Calculated properties

Crystal, Symmetry, System, Theory, Result
Mg2V3O8, P63mc, -, r²SCAN+U, formation enthalpy -2.64 eV atom⁻¹
B2S, P-3m1, -, r²SCAN, shear modulus G 114 GPa; tensile modulus 277 GPa
KTiTe₂, P2/c, "double counting: fixed, bands: r2scan, kelvin: 600", "r²SCAN+DMFT at 600 K with a fixed double counting, paramagnetic", "Eg (DMFT, paramagnetic) 0.0 eV; largest long-lived local moment along one axis in paramagnetic DMFT 0.83 μ_B; maximum instantaneous local moment along a single axis (DMFT) 1.63 μ_B"
Co₃Cu₅, P4/mmm, -, r²SCAN, ρ_calc 9.14 g/cm3; energy relative to competing phases 45 meV per atom; E_coh 4.16 eV atom⁻¹; electronic DOS g(EF) 0.43 per eV per atom